At the r²SCAN level, Ti₂TaO₆ in No. 136 shows a calculated band gap E_g of 0.00 eV.